DFT results

With AM05, we obtain for Al substituting for Si (next to 3 Hf, 1 Si and 5 Ti) in Hf2Ti3Si4 (space group P21/c) (12.5% Al) an electronic density of states near the Fermi level (within about 0.4 eV) of 0.667 states/eV per atom.
Calculations on Sb-site Pb (5-fold site) in orthorhombic lanthanum copper antimonide LaCu2Sb2 (space group #67) (1 in every 12 substituted) with r²SCAN (remark: doubtful) yield an electronic density of states near the Fermi level (within about 0.4 eV) of 0.255 states/eV per atom.
With GGA-PBEsol, we obtain for the neutral Al vacancy (next to 8 Al, 1 Mo and 3 Ta) in monoclinic intermetallic TaMoCuAl8 (space group #8) (periodic cell with 33 atoms) an electronic density of states near the Fermi level (within about 0.4 eV) of 0.325 states/eV per atom.
Calculations on Fe3B4 (space group Immm) with GGA-PBEsol yield an electronic density of states near the Fermi level (within about 0.4 eV) of 0.612 states/eV per atom, a spin polarization near EF of -32.78 % and a largest on-site spin moment of 1.179 μB.
Calculations on the neutral Lu vacancy (20-fold site) in hexagonal lutetium iron boride LuFe4B (space group #191) (periodic cell with 36 atoms) with GGA-PBEsol yield an electronic density of states near the Fermi level (within about 0.4 eV) of 0.935 states/eV per atom, a spin polarization near EF of -14.75 %, a total spin moment ms of the cell of 41.62 μB and a largest on-site spin moment of 2.333 μB.
With SOGGA, we obtain for LaRh2GaGe (space group I4mm) an electronic density of states near the Fermi level (within about 0.4 eV) of 0.505 states/eV per atom.
With WC, we obtain for D022 VAl3 (space group I4/mmm) an electronic density of states near the Fermi level (within about 0.4 eV) of 0.295 states/eV per atom.
Calculations on cubic ordered Ba0.5Sr0.25Ca0.25 (space group #216) with SG4 yield an electronic density of states near the Fermi level (within about 0.4 eV) of 1.404 states/eV per atom.
Calculations on tetragonal intermetallic Rh5AuIn4 (space group #123) with r²SCAN+SOC yield an electronic density of states near the Fermi level (within about 0.4 eV) of 0.506 states/eV per atom.
With r²SCAN, we obtain for tetragonal zirconium titanium niobium nitride Zr2TiNb2N5 (space group #107) an electronic density of states near the Fermi level (within about 0.4 eV) of 0.402 states/eV per atom.
With GGA-PBEsol, we obtain for orthorhombic titanium hafnium niobium oxide TiHf2NbO8 (space group #65) an electronic density of states near the Fermi level (within about 0.4 eV) of 0.444 states/eV per atom, a spin polarization near EF of 38.59 %, an arithmetic mean of the Voigt and Reuss shear moduli of 96.88 GPa, a Hill-averaged Young's modulus of 253.2 GPa, a largest on-site spin moment of 0.357 μB and a Poisson's ratio νH in the Hill approximation of 0.307.
Calculations on orthorhombic iron cobalt nickel boride Fe4Co3NiB4 (space group #38) with DFT-LDA yield an electronic density of states near the Fermi level (within about 0.4 eV) of 1.060 states/eV per atom, a spin polarization near EF of -19.92 % and a largest on-site spin moment of 1.382 μB.